Relaxed structures from a DFT study of the reaction WCl5 → WCl4* + Cl* (dissociative adsorption) on bare Ti(0001)

They can include metastable forms and reference structures, such as a clean host or a free molecule. Learned potentials proposed many of the starting structures, and made any amorphous part.

A slab (Cl5Ti64W, net moment 7.2 μB), relaxed in r2SCAN+rVV10 with the first 32 atoms held:
70
Lattice="11.7103 0 0 -5.8552 10.1414 0 0 0 27.5" pbc="T T F"
Ti 0 1.69 6
Ti 2.928 1.69 6
Ti 5.855 1.69 6
Ti 8.783 1.69 6
Ti -1.464 4.226 6
Ti 1.464 4.226 6
Ti 4.391 4.226 6
Ti 7.319 4.226 6
Ti -2.928 6.761 6
Ti 0 6.761 6
Ti 2.928 6.761 6
Ti 5.855 6.761 6
Ti -4.391 9.296 6
Ti -1.464 9.296 6
Ti 1.464 9.296 6
Ti 4.391 9.296 6
Ti 1.464 0.845 8.313
Ti 4.391 0.845 8.313
Ti 7.319 0.845 8.313
Ti 10.246 0.845 8.313
Ti 0 3.381 8.313
Ti 2.928 3.381 8.313
Ti 5.855 3.381 8.313
Ti 8.783 3.381 8.313
Ti -1.464 5.916 8.313
Ti 1.464 5.916 8.313
Ti 4.391 5.916 8.313
Ti 7.319 5.916 8.313
Ti -2.928 8.451 8.313
Ti 0 8.451 8.313
Ti 2.928 8.451 8.313
Ti 5.855 8.451 8.313
Ti 2.974 1.677 10.725
Ti 8.786 1.692 10.739
Ti 4.349 4.202 10.716
Ti 7.281 4.281 10.746
Ti 2.886 6.736 10.716
Ti 5.808 6.734 10.697
Ti 0.012 6.807 10.725
Ti 4.42 9.235 10.745
Ti -1.468 9.294 10.729
Ti 0.02 1.709 10.754
Ti 5.957 1.685 10.836
Ti -1.437 4.232 10.754
Ti 1.385 4.18 10.837
Ti -2.945 6.776 10.762
Ti -4.387 9.273 10.762
Ti 1.511 9.388 10.835
Ti 1.505 0.841 12.934
Ti 4.417 0.831 12.921
Ti 2.905 3.348 12.931
Ti 1.425 5.913 12.93
Ti 4.352 5.892 12.89
Ti -1.447 5.953 12.935
Ti 7.267 6.03 12.923
Ti 5.928 8.349 12.923
Ti 0 8.482 12.921
Ti 10.257 0.69 12.953
Ti 5.768 3.445 12.96
Ti 8.654 3.468 12.954
Ti 2.939 8.344 12.961
Ti -2.873 8.483 12.972
Ti -0.206 3.261 13.128
Ti 7.388 0.885 13.209
Cl 0.154 1.477 14.947
Cl -1.57 4.465 14.947
W 9.49 2.098 14.951
Cl 7.1 2.727 14.954
Cl 2.985 9.856 14.953
Cl 9.506 2.106 17.347

A slab (Cl5Ti64W, net moment 6.5 μB), relaxed in r2SCAN+rVV10 with the first 32 atoms held:
70
Lattice="11.7103 0 0 -5.8552 10.1414 0 0 0 27.5" pbc="T T F"
Ti 0 1.69 6
Ti 2.928 1.69 6
Ti 5.855 1.69 6
Ti 8.783 1.69 6
Ti -1.464 4.226 6
Ti 1.464 4.226 6
Ti 4.391 4.226 6
Ti 7.319 4.226 6
Ti -2.928 6.761 6
Ti 0 6.761 6
Ti 2.928 6.761 6
Ti 5.855 6.761 6
Ti -4.391 9.296 6
Ti -1.464 9.296 6
Ti 1.464 9.296 6
Ti 4.391 9.296 6
Ti 1.464 0.845 8.313
Ti 4.391 0.845 8.313
Ti 7.319 0.845 8.313
Ti 10.246 0.845 8.313
Ti 0 3.38 8.313
Ti 2.928 3.38 8.313
Ti 5.855 3.38 8.313
Ti 8.783 3.38 8.313
Ti -1.464 5.916 8.313
Ti 1.464 5.916 8.313
Ti 4.391 5.916 8.313
Ti 7.319 5.916 8.313
Ti -2.928 8.451 8.313
Ti 0 8.451 8.313
Ti 2.928 8.451 8.313
Ti 5.855 8.451 8.313
Ti 8.888 1.741 10.693
Ti 5.747 1.785 10.654
Ti -1.5 4.237 10.733
Ti 1.478 4.207 10.742
Ti 5.853 6.754 10.712
Ti 1.477 9.172 10.653
Ti -0.013 1.616 10.763
Ti 2.926 1.654 10.774
Ti 7.325 4.156 10.812
Ti 4.402 4.261 10.755
Ti -0.029 6.708 10.784
Ti -2.898 6.792 10.762
Ti 2.938 6.797 10.823
Ti -4.352 9.27 10.751
Ti -1.377 9.349 10.767
Ti 4.31 9.318 10.822
Ti 7.259 0.926 12.595
Ti 1.449 0.839 12.925
Ti -0.021 3.362 12.884
Ti 2.96 3.374 12.934
Ti 4.44 5.95 12.935
Ti 7.329 5.969 12.913
Ti 5.873 8.444 12.906
Ti 4.48 0.852 13.021
Ti 5.822 3.424 13.023
Ti 8.812 3.397 13.017
Ti 1.481 5.848 12.991
Ti -1.509 5.859 12.954
Ti 0.055 8.397 12.998
Ti -2.841 8.491 13.004
Ti 10.196 0.851 13.091
Ti 2.865 8.519 13.178
Cl 7.312 2.327 14.759
W 1.282 9.901 14.845
Cl -1.297 9.476 14.943
Cl 1.38 7.421 14.959
Cl 3.762 9.862 15.197
Cl 1.075 10.05 17.23

A slab (Cl5Ti64W, net moment 6 μB), relaxed in r2SCAN+rVV10 with the first 32 atoms held:
70
Lattice="11.7103 0 0 -5.8552 10.1414 0 0 0 27.5" pbc="T T F"
Ti 0 1.69 6
Ti 2.928 1.69 6
Ti 5.855 1.69 6
Ti 8.783 1.69 6
Ti -1.464 4.226 6
Ti 1.464 4.226 6
Ti 4.391 4.226 6
Ti 7.319 4.226 6
Ti -2.928 6.761 6
Ti 0 6.761 6
Ti 2.928 6.761 6
Ti 5.855 6.761 6
Ti -4.391 9.296 6
Ti -1.464 9.296 6
Ti 1.464 9.296 6
Ti 4.391 9.296 6
Ti 1.464 0.845 8.313
Ti 4.391 0.845 8.313
Ti 7.319 0.845 8.313
Ti 10.246 0.845 8.313
Ti 0 3.381 8.313
Ti 2.928 3.381 8.313
Ti 5.855 3.381 8.313
Ti 8.783 3.381 8.313
Ti -1.464 5.916 8.313
Ti 1.464 5.916 8.313
Ti 4.391 5.916 8.313
Ti 7.319 5.916 8.313
Ti -2.928 8.451 8.313
Ti 0 8.451 8.313
Ti 2.928 8.451 8.313
Ti 5.855 8.451 8.313
Ti 8.608 1.807 10.556
Ti 4.431 9.074 10.62
Ti 0.144 1.794 10.666
Ti -1.422 4.163 10.742
Ti -2.89 6.705 10.744
Ti 0.022 6.802 10.75
Ti 5.979 6.803 10.741
Ti 2.892 1.572 10.813
Ti 5.774 1.694 10.804
Ti 4.397 4.178 10.772
Ti 7.263 4.234 10.812
Ti 1.404 4.258 10.756
Ti 2.909 6.783 10.766
Ti -1.374 9.315 10.754
Ti 1.624 9.338 10.802
Ti -4.488 9.357 10.777
Ti 10.101 0.808 12.414
Ti 4.482 5.921 12.828
Ti 2.849 3.368 12.908
Ti 8.887 3.4 12.931
Ti -1.387 5.886 12.932
Ti 1.489 5.905 12.931
Ti -2.925 8.483 12.859
Ti 4.325 0.801 13.023
Ti 7.344 0.927 12.971
Ti 7.379 5.958 12.966
Ti 0.095 8.478 12.994
Ti 1.27 0.816 13.132
Ti -0.027 3.301 13.142
Ti 5.875 3.387 13.101
Ti 5.816 8.467 13.082
Ti 3.021 8.467 13.221
W 9.568 0.694 14.692
Cl 4.233 2.546 14.812
Cl 7.871 2.537 14.974
Cl 1.576 9.523 14.976
Cl 0.063 1.805 15.219
Cl 4.685 8.663 15.288

A slab (Cl5Ti64W, net moment 8.4 μB), relaxed in r2SCAN+rVV10 with the first 32 atoms held:
70
Lattice="11.7103 0 0 -5.8552 10.1414 0 0 0 27.5" pbc="T T F"
Ti 0 1.69 6
Ti 2.928 1.69 6
Ti 5.855 1.69 6
Ti 8.783 1.69 6
Ti -1.464 4.226 6
Ti 1.464 4.226 6
Ti 4.391 4.226 6
Ti 7.319 4.226 6
Ti -2.928 6.761 6
Ti 0 6.761 6
Ti 2.928 6.761 6
Ti 5.855 6.761 6
Ti -4.391 9.296 6
Ti -1.464 9.296 6
Ti 1.464 9.296 6
Ti 4.391 9.296 6
Ti 1.464 0.845 8.313
Ti 4.391 0.845 8.313
Ti 7.319 0.845 8.313
Ti 10.246 0.845 8.313
Ti 0 3.381 8.313
Ti 2.928 3.381 8.313
Ti 5.855 3.381 8.313
Ti 8.783 3.381 8.313
Ti -1.464 5.916 8.313
Ti 1.464 5.916 8.313
Ti 4.391 5.916 8.313
Ti 7.319 5.916 8.313
Ti -2.928 8.451 8.313
Ti 0 8.451 8.313
Ti 2.928 8.451 8.313
Ti 5.855 8.451 8.313
Ti 0.107 1.747 10.648
Ti 4.386 9.146 10.635
Ti 8.679 1.748 10.657
Ti 1.429 4.251 10.707
Ti -2.905 6.781 10.734
Ti 0.014 6.755 10.75
Ti -1.487 9.33 10.734
Ti 1.505 9.331 10.728
Ti 2.934 1.674 10.777
Ti -1.479 4.147 10.782
Ti 7.351 4.214 10.791
Ti 4.459 4.259 10.793
Ti 2.894 6.709 10.794
Ti 5.881 6.795 10.788
Ti -4.473 9.337 10.765
Ti 5.826 1.682 10.856
Ti 10.305 0.837 12.604
Ti 2.917 3.461 12.894
Ti -1.471 5.885 12.923
Ti 7.358 5.927 12.922
Ti -2.971 8.474 12.917
Ti -0.057 8.465 12.911
Ti 4.332 0.806 13.015
Ti 7.402 0.806 13.025
Ti 1.45 0.873 13.023
Ti 8.826 3.333 13.039
Ti 0.058 3.368 12.994
Ti 1.422 5.862 12.956
Ti 4.412 5.987 13.012
Ti 2.919 8.465 12.972
Ti 5.847 8.538 13.014
Ti 5.895 3.417 13.065
W 9.37 0.229 14.742
Cl 4.3 2.561 14.792
Cl -0.189 1.611 14.879
Cl 1.371 9.154 14.915
Cl 4.47 8.052 15.006
Cl 7.954 2.25 15.117

A slab (Cl5Ti64W, net moment 7.7 μB), relaxed in r2SCAN+rVV10 with the first 32 atoms held:
70
Lattice="11.7103 0 0 -5.8552 10.1414 0 0 0 27.5" pbc="T T F"
Ti 0 1.69 6
Ti 2.928 1.69 6
Ti 5.855 1.69 6
Ti 8.783 1.69 6
Ti -1.464 4.226 6
Ti 1.464 4.226 6
Ti 4.391 4.226 6
Ti 7.319 4.226 6
Ti -2.928 6.761 6
Ti 0 6.761 6
Ti 2.928 6.761 6
Ti 5.855 6.761 6
Ti -4.391 9.296 6
Ti -1.464 9.296 6
Ti 1.464 9.296 6
Ti 4.391 9.296 6
Ti 1.464 0.845 8.313
Ti 4.391 0.845 8.313
Ti 7.319 0.845 8.313
Ti 10.246 0.845 8.313
Ti 0 3.381 8.313
Ti 2.928 3.381 8.313
Ti 5.855 3.381 8.313
Ti 8.783 3.381 8.313
Ti -1.464 5.916 8.313
Ti 1.464 5.916 8.313
Ti 4.391 5.916 8.313
Ti 7.319 5.916 8.313
Ti -2.928 8.451 8.313
Ti 0 8.451 8.313
Ti 2.928 8.451 8.313
Ti 5.855 8.451 8.313
Ti 4.266 4.315 10.607
Ti 5.844 1.566 10.704
Ti 3.017 1.697 10.74
Ti 7.44 4.294 10.673
Ti -2.94 6.791 10.721
Ti 0.037 6.779 10.711
Ti -4.387 9.253 10.706
Ti 1.534 9.334 10.749
Ti 4.438 9.286 10.726
Ti 0.033 1.718 10.805
Ti 8.68 1.716 10.849
Ti -1.466 4.124 10.761
Ti 1.359 4.222 10.77
Ti 5.862 6.67 10.769
Ti 2.937 6.772 10.811
Ti -1.483 9.349 10.829
Ti 5.837 3.479 12.631
Ti -1.43 5.919 12.809
Ti 1.54 0.738 12.891
Ti 2.912 3.424 12.902
Ti -2.925 8.434 12.944
Ti 0.061 8.432 12.894
Ti 5.877 8.409 12.912
Ti 2.967 8.521 12.939
Ti 10.227 0.81 12.955
Ti 1.463 5.912 12.999
Ti 4.46 5.892 12.994
Ti 7.394 5.918 13.034
Ti 7.17 0.812 13.091
Ti -0.045 3.403 13.064
Ti 8.749 3.446 13.071
Ti 4.379 0.941 13.189
W 4.765 3.112 14.772
Cl 2.607 1.869 14.909
Cl 10.245 2.441 14.852
Cl 7.08 4.178 14.907
Cl 3.199 5.057 14.925
Cl 5.886 0.989 15.292

A slab (Cl5Ti64W, net moment 6.1 μB), relaxed in r2SCAN+rVV10 with the first 32 atoms held:
70
Lattice="11.7103 0 0 -5.8552 10.1414 0 0 0 27.5" pbc="T T F"
Ti 0 1.69 6
Ti 2.928 1.69 6
Ti 5.855 1.69 6
Ti 8.783 1.69 6
Ti -1.464 4.226 6
Ti 1.464 4.226 6
Ti 4.391 4.226 6
Ti 7.319 4.226 6
Ti -2.928 6.761 6
Ti 0 6.761 6
Ti 2.928 6.761 6
Ti 5.855 6.761 6
Ti -4.391 9.296 6
Ti -1.464 9.296 6
Ti 1.464 9.296 6
Ti 4.391 9.296 6
Ti 1.464 0.845 8.313
Ti 4.391 0.845 8.313
Ti 7.319 0.845 8.313
Ti 10.246 0.845 8.313
Ti 0 3.38 8.313
Ti 2.928 3.38 8.313
Ti 5.855 3.38 8.313
Ti 8.783 3.38 8.313
Ti -1.464 5.916 8.313
Ti 1.464 5.916 8.313
Ti 4.391 5.916 8.313
Ti 7.319 5.916 8.313
Ti -2.928 8.451 8.313
Ti 0 8.451 8.313
Ti 2.928 8.451 8.313
Ti 5.855 8.451 8.313
Ti 5.856 1.5 10.562
Ti 4.193 4.318 10.608
Ti 7.514 4.348 10.636
Ti 0.007 1.674 10.72
Ti 5.874 6.648 10.699
Ti -4.368 9.308 10.739
Ti -1.5 9.309 10.744
Ti 4.382 9.275 10.722
Ti 3.019 1.764 10.822
Ti 8.665 1.797 10.844
Ti -1.477 4.127 10.789
Ti 1.45 4.164 10.827
Ti -2.971 6.826 10.755
Ti 0.042 6.751 10.784
Ti 2.944 6.809 10.846
Ti 1.538 9.348 10.792
Ti 5.856 3.386 12.384
Ti 1.467 0.866 12.923
Ti 10.231 0.853 12.881
Ti -1.503 5.887 12.852
Ti 5.867 8.403 12.86
Ti -0.016 8.497 12.934
Ti 4.505 0.904 13.026
Ti -0.031 3.325 12.96
Ti 1.487 5.855 13.043
Ti 4.539 5.881 12.974
Ti 7.295 5.921 13.049
Ti -2.908 8.494 12.954
Ti 2.971 8.533 13.016
Ti 7.184 0.961 13.059
Ti 3.056 3.406 13.225
Ti 8.623 3.421 13.332
W 5.774 3.364 14.703
Cl 1.442 7.644 14.788
Cl 3.89 4.951 15.147
Cl 3.861 1.856 15.19
Cl 7.677 1.856 15.269
Cl 7.632 4.92 15.262
